[r2SCAN] hexagonal Pb3Bi2Si3O12 in P63/m, hexagonal: V/N = 14.7 Å³ per atom
[r2SCAN] Sr4FeIrO8 in Cmmm: ΔEf = -2.37 eV/atom